Formula & Symmetry & Case & Functional & Average strain perpendicular to the loading direction [%] \\
\hline
InGaTe & P3m1, trigonal & under uniaxial strain of +1% in the [0001] direction & r2SCAN & -0.428 \\
Y$_{2}$Sc$_{2}$AlN$_{5}$ & R3m, rhombohedral & under uniaxial strain of -2% in the [1-100] direction & HSE06 & 0.529 \\
chalcopyrite magnesium silicon nitride & - & under uniaxial strain of +1.5% in the [110] direction & r2SCAN & -0.556 \\
barium aluminum oxide & P6$_{3}$22, hexagonal & under uniaxial strain of -0.75% in the [1-100] direction & HSE06 & 0.197 \\
dibarium germanate & I4/mmm, tetragonal & under uniaxial strain of +1% in the [001] direction & HSE06 & -0.251 \\
TiAuIn$_{2}$ & P4/mmm, tetragonal & under uniaxial strain of -3.6% in the [001] direction & r2SCAN & 1.399 \\
tetragonal iron disilicide & - & under uniaxial strain of -2% in the [001] direction & r2SCAN & 0.478 \\
LaNbO4 & I41/a & +1.5% uniaxial strain along [001] & r2SCAN & -0.344 \\
ZnAlSbTe & R3m & +1% uniaxial strain along [1-100] & r2SCAN & -0.251 \\
SrPbSn$_{2}$O$_{6}$ & R3, rhombohedral & under uniaxial strain of +1.6% in the [0001] direction & r2SCAN & -0.342 \\
KHBr$_{2}$ & R-3m, rhombohedral & under uniaxial strain of -2.4% in the [1-100] direction & HSE06 & 0.844 \\
Al6P3AsSb2 & P3m1 & -0.5% uniaxial strain along [0001] & r2SCAN & 0.099 \\
CuAu-ordered In$_{0.5}$Ga$_{0.5}$P & - & under uniaxial strain of -1% in the [001] direction & r2SCAN & 0.337 \\
CdInPSe & R3m & -1.5% uniaxial strain along [0001] & r2SCAN & 0.411 \\
Hf$_{2}$CN$_{4}$ & P-3m1, trigonal & under uniaxial strain of +1% in the [0001] direction & HSE06 & -0.275 \\
TiSn3S6Te2 & P3m1 & -1.5% uniaxial strain along [11-20] & r2SCAN+D3(BJ) & 0.396 \\